compound & symmetry & case & functional & ionization energy [eV] \\
\hline
KCNSe & P21/c & (010) surface, 7.5 Å film & HSE06 & 6.11 \\
Sr₂Sn & - & (001) thin film, ca. 10 Å thick, outermost strontium exchanged for europium & r2SCAN & 2.68 \\
Zn₅S₂SeTe₂ & I4̄m2 & (100) surface, 4.0 Å thick layer & HISS & 5.90 \\
Cs2CuMnCl6 & I4/mmm & (100) surface, 10.8 Å film & PBEsol & 5.59 \\